When MgZn2Te3 in Cmc21 is calculated with hybrid DFT (HSE06) (remark: doubtful: it includes the strain energy of another functional's geometry), the ZnTe–MgTe mixing energy (P63mc endmembers as reference) is 7.107 meV per atom.